Calculated properties

According to rev-vdW-DF2, gaseous Ga(py)I3 (from the crystal with space group P-1, 2 formula units per primitive cell) has a dipole moment of 8.47 D, a lowest harmonic wavenumber of 3 cm-1, a mean Ga-I bond length of 2.538 Å and a mean Ga-N bond length of 2.081 Å.
According to PBE0-D3(BJ), gaseous TeMe(SMe) has a dipole moment of 1.85 D, a HOMO energy of -6.14 eV, a theoretical HOMO-LUMO gap of 4.94 eV, a zero-point energy of 198.1 kJ/mol, a standard entropy at 298 K of 364 J/(mol K) and a harmonic wavenumber of the strongest infrared band of 3056 cm-1.
At the ωB97X-D3(BJ) level, gaseous W(OSi(OSiH3)3)F5 shows a dipole moment of 3.04 D.
At the scalar-relativistic r²SCAN level, an isolated pair of neutral Sr and Pb atoms (lowest electronic state found, positive if the Pb end is positive) shows a dipole moment (0.8 Å apart) of -5.64 D, a dipole moment (0.9 Å apart) of -5.72 D, a dipole moment (1 Å apart) of -6.19 D, a dipole moment (1.1 Å apart) of -6.82 D, a dipole moment (1.2 Å apart) of -7.40 D and a dipole moment (1.3 Å apart) of -7.83 D.